Computed values

Formula	Symmetry	Method	Superconducting gap [meV]	London penetration depth [nm]	Coherence length [nm]	Sommerfeld coefficient with phonon enhancement [mJ/(K² mol of formula units)]	States of both spins at Fermi level [per eV per atom]	Plasma energy [eV]
La₄Pd₃Ag	Pmm2, #25	r²SCAN	0.13	58	480	24	0.81	4.2